## AgGaSSe, 2D slab, at the lattice parameters of InGaSSe
LDA results
mean nearest-neighbour (NN) spacing: 2.412 angstrom
z_max − z_min of the atomic positions: 4.624 angstrom
mean Ag-site bond distance (CN = 4): 2.447 angstrom

## hexagonal diamond Si, ε_[1-100] = +0.5%, uniaxial
PBEsol results
lowest optical phonon frequency at Γ (imaginary shown as negative): 94.24 1/cm

## CdHgZnSe3 [Cm]
r2SCAN results
volume: 27 Å³ per atom

## TaO2H [P4/mmm]
PW91 results
computed E_g (direct): 1.543 eV